Simulation summary

According to SevenNet-0 (machine-learned potential), AlScCu<sub>2</sub>Se<sub>4</sub> (I-42m, no. 121) has a cell volume per atom of 24 Å3/atom.
According to SevenNet-0 (machine-learned potential), AlGaBP<sub>3</sub> (Cm, no. 8) has a cell volume per atom of 17 Å3/atom.